First-principles data

crystal & symmetry & case & theory & remark & energy of substitution [eV] \\
\hline
orthorhombic HfO$_{2}$ & Pbca & P-on-O substitution (P$_{\mathrm{O}}$) (4-fold site), 1-in-32 replacement & r2SCAN+D3(BJ) & doubtful: it includes the strain energy of another functional's geometry & 9.58 \\